First-principles data

With GW (G0W0@r2SCAN), we obtain for AgC12N2H8Cl (C2, No. 5) a theoretical least direct gap of 3.81 eV, a theoretical band gap with spin-orbit coupling of 3.74 eV and a theoretical least direct gap with spin-orbit coupling of 3.79 eV. With r2SCAN, we obtain for the 193Ir Mössbauer spectrum of In8IrSr2 (P4/mmm, No. 123) a quadrupole splitting (Ir) of -0.09 mm/s, a field gradient Vzz (Ir) of -0.59 ×10²¹ V/m² and a field gradient's asymmetry (Ir) of 0.00. With r2SCAN with hybrid band edges, we obtain for the amorphous Sc0.8Ba0.2O1.4/GaN insulator-semiconductor interface (remark: a learned potential made the glass; this method missed its lab check) a hole barrier of 0.539 eV. Calculations on Mg5AuIn (P4/mmm) with r2SCAN yield a field gradient Vzz (Au) of 6.12 ×10²¹ V/m², a field gradient's asymmetry (Au) of 0.00, a quadrupole coupling size (Au) of 81.0 MHz and a highest NQR line (Au) of 40.5 MHz. Calculations on a bilayer with SbI3 on top of GeBi2Te4 with r2SCAN+rVV10 yield an interface dipole of -0.011 eV. With r2SCAN, we obtain for ZnAu4PdMg2 (P4/mmm, No. 123) a field gradient Vzz (Au) of -8.43 ×10²¹ V/m² and a field gradient's asymmetry (Au) of 0.60. Calculations on copper germanium telluride (Imm2, No. 44) with r2SCAN+rVV10 yield a rms displacement along one axis at 298 K (Cu) of 0.125 Å, a rms displacement along one axis at 298 K (Ge) of 0.104 Å and a rms displacement along one axis at 298 K (Te) of 0.105 Å. With r2SCAN with spin–orbit coupling, we obtain for CuFeSb (C2/m, No. 12) an orbital moments (spins along [1 0 −0.31], Fe) of 0.090 μB, an orbital moments (spins along [1 0 −0.31], Sb) of 0.003 μB, an orbital moments (spins along b, Fe) of 0.083 μB and an orbital moments (spins along b, Sb) of 0.001 μB. With r2SCAN, we obtain for PdRhLaSb2 (P4/nmm, No. 129) a shear modulus of 26.2 GPa, a Young's modulus of 72.8 GPa, a Poisson ratio of 0.39 and a universal anisotropy index of 0.70. With r2SCAN with HSE06 band edges, we obtain for a Cl-for-O substitution (Cl_O) in beta-silver metavanadate (Cm, No. 8) (2a site (0.43, 0, 0.85), in equilibrium with the host's decomposition products) (remark: further charges may be stable) a formation energy with Fermi level in mid gap of 1.10 eV. Calculations on Ga3MnSc4 (R-3m, No. 166) with r2SCAN yield a spin wave stiffness of 527 meV Å² and an exchange stiffness of 4.0 pJ/m. With r2SCAN with spin–orbit coupling, we obtain for sodium arsenide (P6_3/mmc, No. 194) (remark: The undoped crystal's own electrons and holes change the coefficient by 10 μV/K or more up to 10¹⁸ per cm³ at 600 K and up to 10¹⁹ at 900 K, and the second set's often at heavier doping and lower temperature too. Those values, of which some even have their sign reversed, hang on the gap, and on giving electrons and holes the same relaxation time. r2SCAN usually makes a gap too narrow. HSE06 gives these bands a gap of 0.66 eV) a undoped conductivity over relaxation time (300 K) of 1.3e-05 ×10¹⁸ per Ω m s.